Calculated properties

formula & space group & system & theory & remark & result \\
\hline
a-In-Zn-O (cation ratio In:Zn = 1:1) & - & O atom (neighbours Zn at 1.97 Å (which has 3 O), In at 2.12 Å (5 O), In at 2.23 Å (5 O), In at 2.27 Å (6 O); 2.7 Å from the defect) at an O vacancy (charge +2; the missing O was bonded to 2 In and 2 Zn; nearest metals Zn at 2.3 Å, In at 2.5 Å, In at 2.7 Å, Zn at 3.1 Å and Zn at 3.2 Å) & LAK ΔSCF on r2SCAN geometries & not checked against measurements; a learned potential made the glass; without the cell's charged background, about 0.2 eV higher per unit of positive charge & O 1s core-level binding energy shift relative to the O average in the defect-free film 0.40 eV \\
the gas-phase reaction MgEt2 → MgEt + Et & - & - & a collision-limit estimate on CCSD(T)//PBE0-D3(BJ) & not checked against measurements & log10 k$_∞$ (s⁻¹), upper bound, 200 °C -6.8; log10 k$_∞$ (s⁻¹), upper bound, 300 °C -2.3; log10 k$_∞$ (s⁻¹), upper bound, 400 °C 0.9 \\
SiO$_2$(0001) α-quartz slab, initially clean with siloxane termination, following replacement of oxygen by chlorine (3.5 O nm⁻², 2 Cl for each) & - & reaction O(surface) + Cl2(g) → 2 Cl(surface) + 1/2 O2(g), 1.44 nm² cell & HSE06//r2SCAN+rVV10 & not checked against measurements; a rebuilt layer, which a real surface needn't reach & average ΔE of reaction over the coverage range from zero to the present coverage 0.87 eV \\
pseudomorphic Mo on W(110) & - & - & RPBE & the same calculation in r2SCAN+rVV10 missed its lab check on wetting & formation energy per atom of monolayer 1 relative to the unstrained bulk metal (negative = wetting) -0.19 eV; ΔE per atom for adding monolayer 2 from unstrained bulk metal -0.01 eV; ΔE per atom for adding monolayer 3 from unstrained bulk metal -0.02 eV; surface energy change Δγ at 1 ML, with the film metal referenced to its bulk -0.41 J/m²; energy released per atom on forming the first monolayer from free gas-phase atoms (positive if exothermic) 5.84 eV; burial energy per atom of the first monolayer, below the substrate's top layer 0.16 eV \\
pair of neutral Si and Mn atoms in vacuum & - & lowest electronic state found, spin-unrestricted & scalar-relativistic r2SCAN & - & ⟨S²⟩ value at R = 1 Å 3.76; ⟨S²⟩ value at R = 1.1 Å 1.06; ⟨S²⟩ value at R = 1.2 Å 1.33; ⟨S²⟩ value at R = 1.3 Å 3.83; ⟨S²⟩ value at R = 1.4 Å 3.87; ⟨S²⟩ value at R = 1.5 Å 3.92 \\
gas-phase reaction PH2Br → PH2 + Br & - & - & PBE0-D3(BJ) & - & reactant P-Br distance to the leaving group 2.231 angstrom; overall Wiberg-Mayer bond order between the leaving ligand and the rest of the complex 0.97; relaxed force constant of the bond that breaks 220 N/m; atoms-in-molecules (AIM) charge on the leaving ligand in the reactant -0.40 e; electronic dissociation energy to unrelaxed fragments 291 kJ/mol \\
the aqueous cleavage of the Zr-O bond of Zr(OH)3-OZr(OH)3 (a cluster model of ZrO2) by HF & - & 3 further explicit waters, etchant at 1 mol/L, an alternative to the lowest path found, a path on which the metal first binds the new group & LC-ωPBE-D3(BJ)/SMD//B3LYP-D4 & this method missed its lab check; the metal has fewer neighbors than in many solids, so may react far more easily than its film; the metal may hold too few waters; ωB97M-V's barriers on metals are below measured ones; forms with a further bridge, which can be much lower, were left out & Gibbs free energy barrier at 25 °C (largest rise from the reactants or any preceding minimum) 54.1 kJ/mol \\
Ru (0001), bare & - & reaction MoCl5 → MoCl4* + Cl* at a full inhibitor layer of butanal (bound by butanal → C4H7O* + ½ H2; 3.8 per nm²), less one molecule per cell,, 1.57 nm² cell, gas at 10 Pa & transition-state theory on optB88-vdW//r2SCAN+rVV10 & not checked against measurements; from a constrained structure, not a true saddle; the inhibitors move aside, over an unknown barrier; the product can fall back, so it assumes a further step that takes 1 s; with estimated vibrations & log10(r$_{net}$ / s⁻¹) per site at 250 °C, competing reactions neglected -0.4; log10(r$_{net}$ / s⁻¹) per site at 400 °C, competing reactions neglected -0.2; log10(r$_{net}$ / s⁻¹) per site at 550 °C, competing reactions neglected 0.0 \\
TiBr$_4$ on the hydroxylated (0001) face of alpha-phase Al$_2$O$_3$ bearing 15.3 bridging OH nm⁻² & - & coverage 0.73 per nm², intact & ωB97M-V//r2SCAN+rVV10 & not checked against measurements & E$_{slab}$+ads − E$_{slab}$ − E$_{ads}$,free -1.62 eV \\
step in which adsorbed CH$_3$OH and adsorbed O react to give adsorbed CH$_3$O and adsorbed OH on W(110) & - & - & r2SCAN+rVV10//rev-vdW-DF2 & the same calculation in rev-vdW-DF2 missed its lab check; a lower minimum lies just before the saddle & activation energy E$_a$ (reference: reactants adsorbed separately) 0.29 eV \\
a-In–Ga–Zn–O with cation ratio In:Ga:Zn = 1:3:6 & - & Ga atom (bonded to 4 O; 3.14 Å from the defect) at interstitial H (charge -1; as a hydroxyl; nearest metals Ga at 2.4 Å, Zn at 2.6 Å, In at 2.7 Å, In at 2.7 Å and Zn at 3.0 Å) & HSE06 on r2SCAN geometries & such values missed their lab check; a learned potential made the glass; metals trap two of the electrons, and in HSE06 such forms are almost never as stable as charge +1 & C_Q (e²qQ/h) of ⁷¹Ga 22.0 MHz \\
gaseous RhOF2⁻ & - & triplet, anion of: difluorooxorhodium & r2SCAN-D4//ωB97X-D3(BJ) & the singlet is spin-contaminated, so the true gap is probably about twice this & triplet-to-singlet electronic energy change 0.25 eV \\
gas-phase reaction SeHPh → SeH + Ph & - & - & a collision-limit estimate on r2SCAN-D4//PBE0-D3(BJ) & not checked against measurements & log10 k$_∞$ (s⁻¹), upper bound, 200 °C -15.2; log10 k$_∞$ (s⁻¹), upper bound, 300 °C -9.5; log10 k$_∞$ (s⁻¹), upper bound, 400 °C -5.5 \\
3C-silicon carbide & #216 & Sc$_\text{Si}$ defect & r²SCAN & - & scandium Bader net charge at a total defect charge of -1 1.72 e \\
the reaction CHCHC(CHC)CHC* + O* → CCHC(CHC)CHC* + OH* on Ni(111) & - & - & rev-vdW-DF2 & - & TS C···H distance (bond cleavage) 1.44 angstrom; TS H···O distance (bond formation) 1.25 angstrom; ν‡ (magnitude of the imaginary frequency, fixed slab) 1630 1/cm; q$_{ads}$(TS), net Bader charge -1.96 e; ZPE difference between transition state and initial state -0.15 eV \\
gas-phase abstraction Rh(C2H4)2(acac) + CH3 → Rh(CH3C(O)CHC(CH2)O)(C2H4)2 + CH4 & - & acac: acetylacetonate & transition-state theory with Eckart tunneling on r2SCAN-D4//ωB97X-D3(BJ) & not checked against measurements & log10(k$_∞$/cm³ molecule⁻¹ s⁻¹) at 100 °C -15.1; log10(k$_∞$/cm³ molecule⁻¹ s⁻¹) at 200 °C -14.7; log10(k$_∞$/cm³ molecule⁻¹ s⁻¹) at 300 °C -14.3; log10(k$_∞$/cm³ molecule⁻¹ s⁻¹) at 400 °C -14.0 \\
gas-phase dissociative electron attachment e⁻ + nPrOH → CH3CH2CHOH⁻ + H & - & parent molecule: 1-propanol & CCSD(T)//ωB97X-D3(BJ) & not checked against measurements & thermochemical onset at 0 K 4.11 eV \\
p(2×1)-O/Mo(110) (0.5 ML, threefold hollow) & - & C atom (bonded to H and 2 C; one of 4 alike) of intact adsorbed benzotriazole, coverage 0.89 per nm² & RPBE ΔSCF on r2SCAN+rVV10 geometries & not checked against measurements & core-level C 1s binding-energy shift (relative to C bonded to H and 2 C in gaseous benzotriazole, 1.38 and 1.40 Å from its heavy neighbours, after adding the adsorbate-free surface's work function) -1.34 eV \\
wurtzite GaN alloyed with Be and Hf at 12.5% and 12.5% of the cation sites, respectively & - & stress-free, one quasi-random Ga36Be6Hf6N48 cell & HSE06 & the same calculation in r2SCAN+rVV10 missed its lab check & ordinary component of the high-frequency dielectric tensor, E ⊥ c 5.32; high-frequency relative permittivity ε$_∞$ along c 5.50 \\
ruthenium aluminide & #221 & freestanding NW (wire axis ∥ [111], D = 0.44 nm), 6 atoms per repeat, as Al3Ru3, 300 K, current along the wire & PBEsol on rescaled r2SCAN geometries & not checked against measurements & conductance in the ballistic limit 2.02 G₀; ballistic Landauer conductance per cross-sectional area G/A 1.02 ×10¹⁵ S/m²; area-normalized ballistic conductance relative to bulk 0.733; conductivity relative to bulk at the same constant relaxation time 0.528; majority-spin fraction of the ballistic conductance 50 % \\
Ta(CH$_3$O) adsorbed on the N-terminated (10-11) surface of ε-TaN & - & - & rev-vdW-DF2 & - & net atoms-in-molecules (AIM) charge of the adsorbate 0.83 e; adsorption-induced work function change at a coverage of one adsorbate per 1.12 nm² -0.43 eV; highest-frequency harmonic mode of the adsorbate 2994 1/cm \\
Mo((CH$_3$)$_3$CNH$_2$)(NH$_2$)* → Mo(NH$_2$)* + (CH$_3$)$_3$CNH$_2$* on the Mo/N-terminated β-Mo$_2$N(001) surface & - & - & optB88-vdW//rev-vdW-DF2 & this method puts whole depositions too far uphill & reaction energy E$_{rxn}$, non-interacting separate adsorbates 0.08 eV \\
a-In–Ga–Zn–O with cation ratio In:Ga:Zn = 4:1:1 & - & In atom (with a share of the trapped electrons; neighbours O at 2.12, 2.14, 2.20 and 2.63 Å; nearest metal In at 2.69 Å; 2.9 Å from the defect) at interstitial H (charge -1; as a hydroxyl; nearest metals In at 2.4 Å, In at 2.4 Å, In at 2.5 Å, In at 2.9 Å and Ga at 3.0 Å) & LAK on r2SCAN geometries & such values missed their lab check, which had only other elements; a learned potential made the glass; metals trap two of the electrons, and in HSE06 such forms are almost never as stable as charge +1; includes a lasting rearrangement of the glass & ¹¹⁵In C_Q -339 MHz; quadrupolar asymmetry 0.67 \\
glassy InGaZnO$_4$ & - & O atom (bonded to 2 In and 1 Ga; 3.08 Å from the defect) at interstitial H (charge -1; as a hydroxyl; nearest metals Zn at 2.4 Å, Ga at 2.6 Å, In at 2.6 Å, In at 2.9 Å and Zn at 3.2 Å) & LAK on r2SCAN geometries & such values missed their lab check; a learned potential made the glass; it may ionize in a larger cell; metals trap two of the electrons, and in HSE06 such forms are almost never as stable as charge +1; includes a lasting rearrangement of the glass & ¹⁷O quadrupole coupling constant (C_Q) 3.22 MHz \\